Zn substituting for Ni (12-fold site) in Ni6TlAlN2 (P4/mmm) (16.7% Zn) was studied in DFT-r2SCAN, where its density of states N(E) averaged over approximately E_F ± 0.4 eV equals 0.541 states/eV per atom.
Within DFT (LDA), a scandium-on-yttrium substitution (Sc_{Y}) in tetragonal YAg₂ (I4/mmm) (1 out of 9) is found to have a density of states N(E) averaged over approximately E_F ± 0.4 eV of 0.395 states/eV per atom.